Formula & Case & Method & Remark & Result \\
\hline
B in place of one Si atom 4.4 Å below the Si-terminated tetragonal MoSi2(112) surface & - & rev-vdW-DF2 & - & Δz of B from the topmost clean-surface atoms (positive outward) -4.49 angstrom; distance of B from the ideal lattice position 0.19 angstrom; nearest-neighbor B–Si distance 2.39 angstrom; nearest-neighbor B–Mo distance 2.49 angstrom; QTAIM charge of B -0.51 e; maximum host-atom displacement Δr$_{max}$ 0.19 angstrom \\
B substituting for one Cu atom in the first layer of the Cu(100) surface & - & rev-vdW-DF2 & - & Δz of B from the topmost clean-surface atoms (positive outward) -0.51 angstrom; distance of B from the ideal lattice position 0.51 angstrom; nearest-neighbor B–Cu distance 2.16 angstrom; QTAIM charge of B -0.26 e; maximum host-atom displacement Δr$_{max}$ 0.49 angstrom \\
Mo(111) slab with a single B-for-Mo substitution at 0.7 Å depth & - & rev-vdW-DF2 & - & Δz of B from the topmost clean-surface atoms (positive outward) -1.06 angstrom; distance of B from the ideal lattice position 0.33 angstrom; nearest-neighbor B–Mo distance 2.35 angstrom; QTAIM charge of B -0.82 e; maximum host-atom displacement Δr$_{max}$ 0.22 angstrom \\
B-substituted RuAl(110) (one Al replaced in the terminating Al/Ru plane) & - & rev-vdW-DF2 & - & Δz of B from the topmost clean-surface atoms (positive outward) -0.56 angstrom; distance of B from the ideal lattice position 0.73 angstrom; nearest-neighbor B–Ru distance 2.14 angstrom; nearest-neighbor B–Al distance 2.36 angstrom; QTAIM charge of B -0.17 e; maximum host-atom displacement Δr$_{max}$ 0.22 angstrom \\
B adatom on the Al-terminated Al$_{3}$Ta(110) surface & 1.4 B/nm², most stable site & rev-vdW-DF2 & - & Δz of B from the topmost clean-surface atoms (positive outward) 0.43 angstrom; nearest-neighbor B–Al distance 2.16 angstrom; nearest-neighbor B–Ta distance 2.16 angstrom; QTAIM charge of B -2.02 e \\
TS for inward diffusion of B at Pt(111) & B at 2.1 at./nm², between its strongest binding sites on the surface and within 2.15 Å below it & rev-vdW-DF2 & - & Δz of B from the topmost clean-surface atoms (positive outward) 0.18 angstrom; nearest-neighbor B–Pt distance 2.01 angstrom; QTAIM charge of B 0.66 e \\
atomic B adsorbate on the Al(111) slab & 2.0 B/nm², most stable site & rev-vdW-DF2 & a whole plane shifted sideways, so it may depend on the slab's size & Δz of B from the topmost clean-surface atoms (positive outward) -0.02 angstrom; nearest-neighbor B–Al distance 2.06 angstrom; QTAIM charge of B -2.91 e \\
B substituting for one Rh atom in the first layer of the Rh(111) surface & B displaced from the lattice site after relaxation & rev-vdW-DF2 & - & Δz of B from the topmost clean-surface atoms (positive outward) -0.58 angstrom; distance of B from the ideal lattice position 1.16 angstrom; nearest-neighbor B–Rh distance 2.06 angstrom; QTAIM charge of B 0.26 e; maximum host-atom displacement Δr$_{max}$ 0.09 angstrom \\
activated complex for boron diffusion into the silicon-terminated (111) face of CoSi$_{2}$ & between the most favorable site in the first 2.58 Å below the surface and the most favorable one 2.58–5.16 Å down, 2.0 B atoms/nm² & rev-vdW-DF2 & - & Δz of B from the topmost clean-surface atoms (positive outward) -2.88 angstrom; nearest-neighbor B–Si distance 1.96 angstrom; nearest-neighbor B–Co distance 2.14 angstrom; QTAIM charge of B -0.71 e \\
B filling a single Ni vacancy 4.4 Å beneath the δ-Ni$_{2}$Si(100) surface with Ni termination & lattice constants ordered b < a < c & rev-vdW-DF2 & - & Δz of B from the topmost clean-surface atoms (positive outward) -4.31 angstrom; distance of B from the ideal lattice position 0.71 angstrom; nearest-neighbor B–Ni distance 2.08 angstrom; nearest-neighbor B–Si distance 2.16 angstrom; QTAIM charge of B -0.40 e; maximum host-atom displacement Δr$_{max}$ 0.41 angstrom \\
B_Ni in NiAl(110) (Al/Ni-terminated, site depth 0.2 Å) & - & rev-vdW-DF2 & - & Δz of B from the topmost clean-surface atoms (positive outward) -0.36 angstrom; distance of B from the ideal lattice position 0.75 angstrom; nearest-neighbor B–Ni distance 2.13 angstrom; nearest-neighbor B–Al distance 2.18 angstrom; QTAIM charge of B -1.57 e; maximum host-atom displacement Δr$_{max}$ 0.40 angstrom \\
atomic B on the Si-terminated C54-TiSi2(111) surface & axes a < b < c, 1.5 B atoms/nm², most stable site & rev-vdW-DF2 & the clean surface is partly reconstructed & Δz of B from the topmost clean-surface atoms (positive outward) 0.20 angstrom; nearest-neighbor B–Si distance 1.95 angstrom; nearest-neighbor B–Ti distance 2.25 angstrom; QTAIM charge of B -1.85 e \\
B_Si in CoSi(100) (Co/Si-terminated, site depth 4.4 Å) & - & rev-vdW-DF2 & - & Δz of B from the topmost clean-surface atoms (positive outward) -4.43 angstrom; distance of B from the ideal lattice position 0.11 angstrom; nearest-neighbor B–Co distance 2.17 angstrom; QTAIM charge of B -0.14 e; maximum host-atom displacement Δr$_{max}$ 0.17 angstrom \\
TaSi$_{2}$(10$\bar{1}$2) slab with one B atom substituted at the Ta site 3.3 Å below its Si-terminated surface & B displaced from the lattice site after relaxation & rev-vdW-DF2 & metastable, as the impurity lies lower away from the site & Δz of B from the topmost clean-surface atoms (positive outward) -3.23 angstrom; distance of B from the ideal lattice position 1.18 angstrom; nearest-neighbor B–Si distance 2.04 angstrom; QTAIM charge of B -1.35 e; maximum host-atom displacement Δr$_{max}$ 1.06 angstrom \\
B in place of one Sc atom 0.2 Å below the Al/Sc-terminated Al3Sc(111) surface & B relaxes off the site & rev-vdW-DF2 & metastable, as a structure with a displaced host atom lies lower & Δz of B from the topmost clean-surface atoms (positive outward) -1.01 angstrom; distance of B from the ideal lattice position 1.71 angstrom; nearest-neighbor B–Al distance 2.09 angstrom; nearest-neighbor B–Sc distance 2.46 angstrom; QTAIM charge of B -2.71 e; maximum host-atom displacement Δr$_{max}$ 0.16 angstrom \\
B_Si in NiSi(010) (Ni/Si-terminated, site depth 1.6 Å) & lattice constants ordered b < a < c & rev-vdW-DF2 & - & Δz of B from the topmost clean-surface atoms (positive outward) -1.71 angstrom; distance of B from the ideal lattice position 0.17 angstrom; nearest-neighbor B–Ni distance 2.03 angstrom; nearest-neighbor B–Si distance 2.38 angstrom; QTAIM charge of B -0.11 e; maximum host-atom displacement Δr$_{max}$ 0.45 angstrom \\